DFT results

Q: What does DFT (PBEsol) give for the InAs (001) surface (space group P42/mnm) (10.8 Å film)?
A: The valence band maximum below the vacuum level is 4.8 eV.
Experiment gives InAs (F-43m) an ionisation energy of 5.42 eV.

Task: estimate the HISS result for a free-standing 2D crystal of CoCl3 (space group P-31m) (3 layers).
Answer: valence band maximum below the vacuum level 8.9 eV

Q: What does DFT (PBEsol) give for the Hg3S2Se (010) surface (space group Cmc21) (7.3 Å film)?
A: The valence band maximum below the vacuum level is 5.5 eV.

Q: What does HSE06 hybrid DFT give for a sheet of Pt3SeS5 (remark: doubtful)?
A: The valence band maximum below the vacuum level is 6.7 eV.

Task: estimate the r2SCAN meta-GGA result for the (11-20) surface of PbSnSSe (space group R3m) (10.5 Å film) (remark: doubtful: the cells may differ in a second way, such as a distortion that only some of them made, so their differences needn't come from the stated change).
Answer: valence band maximum below the vacuum level 4.5 eV

Task: estimate the r²SCAN+rVV10 result for the (110) surface of Zr2Ni2GaSb (space group I-42d) (4.2 Å film).
Answer: valence band maximum below the vacuum level 3.9 eV

Q: What does TM give for the ordered InAs0.5Sb0.5 (110) surface (space group Pmc21) (11.6 Å film)?
A: The valence band maximum below the vacuum level is 4.7 eV.

Q: What does BLYP give for the (11-20) surface of Na4AgCl5 (space group R-3m) (4.0 Å film)?
A: The valence band maximum below the vacuum level is 5.3 eV.

Task: estimate the r²SCAN+D3(BJ)-ATM result for the SrAg2Te2 (001) surface (space group C2/c) (13.5 Å film).
Answer: valence band maximum below the vacuum level 4.8 eV

Task: estimate the PBEsol+D3(BJ) result for the (11-20) surface of In3GaPAs3 (space group P3m1) (10.5 Å film).
Answer: valence band maximum below the vacuum level 5.0 eV

Task: estimate the HSE06 hybrid DFT result for the Ca4BiTe2I (100) surface (space group I4/mmm) (12.7 Å film).
Answer: valence band maximum below the vacuum level 4.5 eV

Task: estimate the DFT-LDA result for a free-standing 2D crystal of YTeBr (space group Pmmn) (1 layer).
Answer: valence band maximum below the vacuum level 5.7 eV

Q: What does r2SCAN meta-GGA give for the (010) surface of K2BC3N3 (space group Fdd2) (6.6 Å film)?
A: The valence band maximum below the vacuum level is 3.9 eV.

Task: estimate the r2SCAN meta-GGA result for the Ag2CdGeSe3Te (010) surface (space group Cm) (4.2 Å film).
Answer: valence band maximum below the vacuum level 5.8 eV

Q: What does HSE06 hybrid DFT give for the SrHN (001) surface (space group Cmcm) (13.6 Å film)?
A: The valence band maximum below the vacuum level is 3.2 eV.

Task: estimate the r²SCAN+rVV10+SOC result for a free-standing 2D crystal of Bi2In3SbTe9 (remark: doubtful).
Answer: valence band maximum below the vacuum level 5.4 eV

Task: estimate the DFT (PBEsol) result for the LuSeO3F (010) surface (space group P21/m) (6.9 Å film).
Answer: valence band maximum below the vacuum level 6.8 eV

Task: estimate the HSE12s result for a sheet of HfSn2S4Se2 (space group C2/m) (1 layer).
Answer: valence band maximum below the vacuum level 6.7 eV

Task: estimate the mBEEF result for the RbAgHgTe2 (100) surface (space group C2/m) (6.9 Å film).
Answer: valence band maximum below the vacuum level 4.2 eV

Q: What does DFT (PBEsol) give for the ordered Si0.5Ge0.5 (100) surface (space group C2) (7.9 Å film, hydrogen-capped)?
A: The valence band maximum below the vacuum level is 5.1 eV.

Task: estimate the DFT-LDA result for a free-standing 2D crystal of HfSnPtSe6 (space group Cm) (1 layer).
Answer: valence band maximum below the vacuum level 5.8 eV

Task: estimate the r2SCAN meta-GGA result for the KAgC2 (110) surface (space group P4/mmm) (14.9 Å film).
Answer: valence band maximum below the vacuum level 5.3 eV

Q: What does HSE06 hybrid DFT give for the RbInP (010) surface (space group C2/m) (6.2 Å film)?
A: The valence band maximum below the vacuum level is 2.9 eV.

Q: What does DFT (PBEsol) give for the (010) surface of Cd2HgS3 (space group Cmc21) (7.2 Å film)?
A: The valence band maximum below the vacuum level is 5.8 eV.

Task: estimate the DFT (PBEsol) result for the TlF3 (010) surface (space group Pnma) (10.6 Å film).
Answer: valence band maximum below the vacuum level 9.6 eV

Q: What does r²SCAN+D3(BJ)-ATM give for Zn_P in a sheet of AgP2VS6 (1 in 4) (remark: not the ground state; doubtful)?
A: The valence band maximum below the vacuum level is 6.1 eV.

Q: What does PBEsol+SOC give for the (11-20) surface of NaTbS2 (space group R-3m) (4.0 Å film)?
A: The valence band maximum below the vacuum level is 4.2 eV.

Q: What does DFT (PBEsol) give for the (110) surface of Ba2CdTeO6 (space group Fm-3m) (8.8 Å film)?
A: The valence band maximum below the vacuum level is 5.8 eV.

Task: estimate the r2SCAN meta-GGA result for the CsSnS3 (110) surface (space group P-1) (14.4 Å film).
Answer: valence band maximum below the vacuum level 5.4 eV

Q: What does DFT (PBEsol) give for the MgAg2GeS4 (100) surface (space group I-4) (14.1 Å film)?
A: The valence band maximum below the vacuum level is 6.1 eV.

Task: estimate the HISS result for the NaAuO2 (100) surface (space group Cmcm) (9.0 Å film).
Answer: valence band maximum below the vacuum level 6.2 eV

Task: estimate the DFT-LDA result for the CaZnPH (11-20) surface (space group R-3m) (4.0 Å film).
Answer: valence band maximum below the vacuum level 4.3 eV